1. tetragonal Mg-Sc-Zn-Pt compound MgScZnPt (P4mm, no. 99): HSE06 (remark: doubtful: it includes the strain energy of another functional's geometry) E_f -0.74 eV per atom